Computed values

Crystal; Symmetry; Case; Method; Remark; Segregation energy to the dislocation for charge state 0, sign chosen so that positive means attraction [eV]
silicon; Fd-3m; Mo interstitial at the Lomer dislocation, Burgers vector 1/2⟨110⟩, line along ⟨110⟩, glide plane (001), core structure: 5/7 ring, one defect per 15.4 Å of line; HSE06 on r2SCAN geometries; "the same calculation in r2SCAN missed its lab check; the crystal between the cell's cores is strongly sheared"; 0.79